Simulation summary

Within MN15, Ir4Bi3AsS4 (space group R3) (remark: doubtful: it includes the strain energy of another functional's geometry) is found to have an excess enthalpy over a mechanical mixture of P213 IrBiS and P213 IrAsS of 48.00 meV per atom.